Simulation summary

| Crystal | Space group | Case | Functional | Result | measured |
|---|---|---|---|---|---|
| B2 YAu | #221 | - | PBEsol | volumetric mass density 10.63 g cm⁻³; avg. NN distance r$_{NN}$ 3.072 Å; lattice constant a 3.547 Å; average of the 8 shortest interatomic distances from the Au site 3.072 Å | a = 3.559 Å (CsCl type, 298 K) |
| SnSiC2 | P3m1 | P3m1 order with 12% unlike pairs | PBEsol | volumetric mass density 5.424 g cm⁻³; avg. NN distance r$_{NN}$ 1.984 Å; lattice constant a 3.323 Å; lattice constant c 21.88 Å | - |
| GaAlNAs | #25 | - | PBEsol | volumetric mass density 4.807 g cm⁻³; avg. NN distance r$_{NN}$ 2.092 Å; lattice constant a 3.501 Å; b 3.626 Å; lattice constant c 5.052 Å; average of the 4 shortest interatomic distances from the As site 2.378 Å | - |
| Al$_{2}$S$_{3}$ | #164 | - | PBE+D3(BJ) | volumetric mass density 2.748 g cm⁻³; avg. NN distance r$_{NN}$ 2.356 Å; lattice constant a 3.461 Å; lattice constant c 8.747 Å; average first-shell bond length around the S site 2.449 Å | Al2S3 (hexagonal, P63mc): density = 2.37 g/cm³ |
| A15 Mo$_{3}$Al | - | (001) plane strained biaxially by +1.2% | r²SCAN | volumetric mass density 8.471 g cm⁻³; avg. NN distance r$_{NN}$ 2.555 Å; shortest Al–neighbor distance in the first coordination shell 2.761 Å; maximum first-shell bond length around aluminum 2.800 Å; lattice strain Δd/d$_{0}$ of the (001) planes -0.651 % | unstrained Mo3Al (Pm-3n): density = 8.619 g/cm³ (X-ray) |
| RuNi | #166 | - | PBEsol | volumetric mass density 10.97 g cm⁻³; avg. NN distance r$_{NN}$ 2.514 Å; lattice constant a 2.607 Å; lattice constant c 24.67 Å; average of the 12 shortest interatomic distances from the Ni site 2.560 Å | - |
| V$_{2}$GaO$_{4}$ | #227 | (110) plane strained biaxially by -2% | LDA | volumetric mass density 5.865 g cm⁻³; avg. NN distance r$_{NN}$ 1.860 Å; shortest O–neighbor distance in the first coordination shell 1.802 Å; maximum first-shell bond length around oxygen 2.005 Å; lattice strain Δd/d$_{0}$ of the (110) planes 2.564 % | - |
| ordered AlSe$_{0.5}$S$_{0.5}$ | #160 | - | PBE+D3(BJ) | volumetric mass density 2.986 g cm⁻³; avg. NN distance r$_{NN}$ 2.385 Å; lattice constant a 3.640 Å; average of the 4 shortest interatomic distances from the Al site 2.431 Å | - |
| ordered Sn$_{0.25}$Si$_{0.75}$ | #63 | - | r²SCAN | volumetric mass density 3.600 g cm⁻³; avg. NN distance r$_{NN}$ 2.402 Å; lattice constant a 8.095 Å; b 11.47 Å; lattice constant c 4.031 Å; average of the 4 shortest interatomic distances from the Sn site 2.583 Å | - |
| R8 Ge | - | - | PBEsol | volumetric mass density 5.861 g cm⁻³; avg. NN distance r$_{NN}$ 2.485 Å; lattice constant a 9.865 Å; lattice constant c 5.859 Å; average of the 4 shortest interatomic distances from the Ge site 2.493 Å | Ge (cubic, Fd-3m): density = 5.323 g/cm³ (298 K) |
| face-centered cubic Pd | - | (110) plane strained biaxially by -2% | PBEsol | volumetric mass density 12.34 g cm⁻³; avg. NN distance r$_{NN}$ 2.684 Å; shortest Pd–neighbor distance in the first coordination shell 2.684 Å; maximum first-shell bond length around palladium 2.811 Å; lattice strain Δd/d$_{0}$ of the (110) planes 2.644 % | unstrained Pd (fcc (A1), Fm-3m): density = 12.1 g/cm³ |
| La$_{2}$AgZn | #123 | - | PBE | volumetric mass density 6.848 g cm⁻³; avg. NN distance r$_{NN}$ 3.270 Å; lattice constant a 3.814 Å; lattice constant c 7.519 Å; average of the 8 shortest interatomic distances from the Ag site 3.322 Å | - |